Computed values

LaSe (lanthanum monoselenide), thin film exposing the (001) face, ~9 Å thick, outermost La replaced by Lu by PBE => density of electronic states g(E) within roughly 0.2 eV on either side of the Fermi level 0.446 states/eV per atom
Mo2CoS4 [C2/m], (001) surface, 10.8 Å film by r2SCAN => density of electronic states g(E) within roughly 0.2 eV on either side of the Fermi level 0.717 states/eV per atom
TaGe2 [P6222], (0001) surface, 6.7 Å film by PBE => density of electronic states g(E) within roughly 0.2 eV on either side of the Fermi level 0.939 states/eV per atom
1T'-molybdenum(IV) telluride, two-dimensional structure, layer number N = 1 by PBE+D3(BJ) => density of electronic states g(E) within roughly 0.2 eV on either side of the Fermi level 0.259 states/eV per atom
SnSi₄C₃Ge₂ [P3m1, no. 156] by PBE+D3(BJ) => density of electronic states g(E) within roughly 0.2 eV on either side of the Fermi level 0.141 states/eV per atom
rutile iridium dioxide(100) surface, 9.0 Å thick layer by PBEsol => density of electronic states g(E) within roughly 0.2 eV on either side of the Fermi level 0.701 states/eV per atom
Ti2Co3Al3 [R3m], (11-20) surface, 6.9 Å film by PBEsol => density of electronic states g(E) within roughly 0.2 eV on either side of the Fermi level 0.965 states/eV per atom, spin polarization near the Fermi level -31.42 %, maximum local spin moment 1.805 μ_B
ordered Hf₀.₅Ti₀.₅Ge(010) surface [Amm2, no. 38], 3.8 Å thick layer by PBE => density of electronic states g(E) within roughly 0.2 eV on either side of the Fermi level 1.204 states/eV per atom
SrAgNiAs2 [I-4m2], (100) surface, 4.3 Å film by PBEsol (remark: doubtful) => density of electronic states g(E) within roughly 0.2 eV on either side of the Fermi level 0.396 states/eV per atom
Hf2Te3S3 [Pm], sheet, 3 layers by r2SCAN+D3(BJ)-ATM (remark: doubtful) => density of electronic states g(E) within roughly 0.2 eV on either side of the Fermi level 0.141 states/eV per atom
SnP (tin monophosphide), thin film exposing the (100) face, ~12 Å thick, outermost Sn replaced by Ge by PBEsol (remark: doubtful) => density of electronic states g(E) within roughly 0.2 eV on either side of the Fermi level 0.296 states/eV per atom
SnP3 [R-3m], (10-11) surface, 10.9 Å film by PBEsol => density of electronic states g(E) within roughly 0.2 eV on either side of the Fermi level 0.222 states/eV per atom
NiAl₇ [P-6m2, no. 187] by PBE => density of electronic states g(E) within roughly 0.2 eV on either side of the Fermi level 0.394 states/eV per atom
PdNi₅Al₆(001) surface [C2/m, no. 12], 18.4 Å thick layer by PBEsol => density of electronic states g(E) within roughly 0.2 eV on either side of the Fermi level 0.446 states/eV per atom
TiNiGe2 [Pmn21], (100) surface, 3.9 Å film by PBEsol => density of electronic states g(E) within roughly 0.2 eV on either side of the Fermi level 0.622 states/eV per atom
GeGa₂Te₄ [R3m, no. 160] by rev-vdW-DF2 (remark: doubtful: the k-mesh, or the interpolation on it, may be too coarse) => density of electronic states g(E) within roughly 0.2 eV on either side of the Fermi level 0.257 states/eV per atom
WGeSi(110) surface [I4mm, no. 107], 11.5 Å thick layer by rSCAN => density of electronic states g(E) within roughly 0.2 eV on either side of the Fermi level 0.554 states/eV per atom
HfTiSi4 [Amm2], (010) surface, 5.4 Å film by r2SCAN => density of electronic states g(E) within roughly 0.2 eV on either side of the Fermi level 0.780 states/eV per atom
Si₂CGe(010) surface [Cm, no. 8], 5.1 Å thick layer by PBEsol => density of electronic states g(E) within roughly 0.2 eV on either side of the Fermi level 0.396 states/eV per atom
CaNi2As2 [I4/mmm] by PBE => density of electronic states g(E) within roughly 0.2 eV on either side of the Fermi level 0.523 states/eV per atom
LaAu [Cmcm] by LDA => density of electronic states g(E) within roughly 0.2 eV on either side of the Fermi level 0.752 states/eV per atom, average Fermi velocity 4.380 10⁵ m/s
ZrSi2 [Cmcm] by r2SCAN => density of electronic states g(E) within roughly 0.2 eV on either side of the Fermi level 0.215 states/eV per atom
TiW(100) surface [Cmmm, no. 65], 7.8 Å thick layer by r2SCAN+SOC => density of electronic states g(E) within roughly 0.2 eV on either side of the Fermi level 1.177 states/eV per atom
fcc Ir [Fm-3m] by PBEsol => density of electronic states g(E) within roughly 0.2 eV on either side of the Fermi level 0.914 states/eV per atom, average Fermi velocity 7.891 10⁵ m/s